Task: estimate the r2SCAN+rVV10 result for the reaction Si-H* + SiH4 → Si-SiH3* + H2 (ligand exchange on a hydrogen-ended surface) on hydrogen-passivated Si(100)-2×1 surface with one H bonded to each dimer Si atom (in-plane supercell area of 1.18 nm²).
Answer: length of the new Si-Si bond in the product 2.33 Å